With HSE06, we obtain for Nd2O2(O2) in C2/m a mean atomic volume of 14.5 Å³/atom.
With r2SCAN+rVV10, we obtain for K2Cd(N3)4 in C2/m, no. 12 a mean atomic volume of 15.2 Å³/atom.